Simulation summary

* ordered Cs$_{0.5}$Na$_{0.25}$Li$_{0.25}$HO in Cm, no. 8: PBEsol average bond length from Na to its 3 closest atoms 2.257 Å, average bond length from Li to its 3 closest atoms 1.896 Å